First-principles data

- B6N5Sb [Amm2, orthorhombic]: r2SCAN meta-GGA N(E) within ~0.4 eV of E_F 0.126 states/eV per atom
- Pt5Ge2Si3 [C2/m], on the lattice of Co5Ge2Si3: DFT (PBEsol) average nearest-neighbour interatomic distance 2.383 Å, mean first-shell distance at the Pt site 2.561 Å
- thallium copper manganese oxide (TlCuMnO2) [Pnma, orthorhombic]: PBE+U a-axis lattice constant 8.178 Å, length of lattice vector b 3.173 Å, c-axis lattice parameter 12.98 Å
- intermetallic RhHgPb4 [I422, tetragonal], +1.5% uniaxial strain along [100]: DFT (PBE) average volume per atom 26.2 Å3/atom
- scandium indium gallium nitride (ScInGaN3) [Imm2, orthorhombic], -2.4% biaxial strain in the (001) plane: optB88-vdW elastic strain energy 8.123 meV atom⁻¹, avg. in-plane stress (+ = tension) -3.925 GPa
- Al2PSb [R3m, rhombohedral], -3% uniaxial strain along [0001]: GLLB-SC hole effective mass (harmonic mean over directions) 0.259 mₑ
- hexagonal close-packed Ni: r2SCAN meta-GGA N(E) within ~0.2 eV of E_F 1.508 states/eV per atom, average band velocity magnitude at E_F 2.573 10⁵ m/s, spin polarisation in the vicinity of the Fermi level -81.25 %, maximum local spin moment 0.746 Bohr magnetons, total energy with respect to the face-centered cubic phase 43.01 meV atom⁻¹; vs lab value: Ni (fcc, Fm-3m): ordered moment 0.6 μB (for Ni, 0 K, neutron diffraction)
- SrHF [F-43m]: DFT (PBEsol) average volume per atom 16.0 Å3/atom
- indium tantalum oxide (InTaO4) [Cmmm, orthorhombic]: PBEsol0 calculated bandgap 4.82 eV
- HfVS4 [P-3m1], -2.4% biaxial strain in the (0001) plane: rev-vdW-DF2 a-axis lattice constant 3.368 Å, c-axis lattice parameter 11.50 Å, density 5.258 g/cc, average nearest-neighbour interatomic distance 2.441 Å, shortest S nearest-neighbour distance 2.387 Å, longest S–neighbour distance in the first coordination sphere 2.495 Å
- intermetallic FeCo3 [P4/mmm, tetragonal], +2% biaxial strain in the (001) plane: MEAM (force field) average volume per atom 11.4 Å3/atom
- tantalum tungsten sulfide (TaWS4) [P-3m1, trigonal], +2.4% biaxial strain in the (0001) plane: DFT (PBE) (remark: doubtful) N(E) within ~0.4 eV of E_F 0.326 states/eV per atom